Computed values

- pristine β-Si₃N₄(0001), C atom (bonded to 3 C and N; C-C 1.53 Å, C-N 1.56 Å) of intact adsorbed SiH2(NHtBu)2, adsorption density 0.67 nm⁻²: r²SCAN on r²SCAN+rVV10 geometries (remark: the surface is metastable, as it has a lower form; partly dissociated, with a bond stretched by over 18%; at best metastable, as a reacted form is lower) ground-state Bader charge of C 0.28 e, q_Bader(C) with the core hole (hole charge included) -0.74 e, gain in QTAIM electron population of the adsorbate due to the core hole (exaggerates the charge transfer) 0.16
- Si(100)-(2×1) with one OH and one H coadsorbed on each dimer in a non-alternating arrangement along the row, C atom (in C4H12NSi; bonded to 3 H and C; one of 2 alike) of the adsorbed product of the step O-H* + SiH2(NEt2)2 → O-SiH2(NEt2)* + HNEt2, adsorption density 0.85 nm⁻²: r²SCAN on r²SCAN+rVV10 geometries (remark: the surface is metastable, as it has a lower form; the product may have lower forms) ground-state Bader charge of C 0.00 e, q_Bader(C) with the core hole (hole charge included) -1.12 e, gain in QTAIM electron population of the adsorbate due to the core hole (exaggerates the charge transfer) 0.07, spread of initial-state C 1s binding-energy shifts over like sites (maximum minus minimum) 0.14 eV